[RPBE] ErOs3B2 (P6/mmm), compare: mixture (remark: 4f levels left out): volume in RPBE = 13.58 Å³ per atom, formation energy in RPBE = -0.328 eV per atom